DFT results

When the (112̄0) surface of rhombohedral sodium metaniobate (space group R3c, no. 161) (8.2 Å film) is calculated with BLYP, the E_vac − E_VBM is 6.8 eV.

We ran r²SCAN+D4 on a sheet of α-anhydrous magnesium chloride (3 layers) and found that its E_vac − E_VBM is 8.5 eV.

When the (010) surface of Ta2O5 (space group Cmmm) (6.5 Å film) is calculated with PW91, the E_vac − E_VBM is 5.7 eV.

When a sheet of Hf₂S₃Se (space group Cm, no. 8) (2 layers) is calculated with r²SCAN+rVV10, the E_vac − E_VBM is 6.2 eV.

When the (112̄0) surface of GeSi₂Sn (space group P3m1, no. 156) (6.1 Å film, hydrogen-capped) is calculated with GGA-PBEsol, the E_vac − E_VBM is 5.1 eV.

When the (112̄0) surface of CsLuS₂ (space group R3̄m, no. 166) (4.0 Å film) is calculated with HSE06@PBE, the E_vac − E_VBM is 5.7 eV.

We ran HSE on the (11-20) surface of InGaS3 (space group R3c) (12.9 Å film) and found that its E_vac − E_VBM is 7.0 eV.

We ran WC on the (112̄0) surface of AlInO₃ (space group R3c, no. 161) (5.2 Å film) and found that its E_vac − E_VBM is 6.4 eV.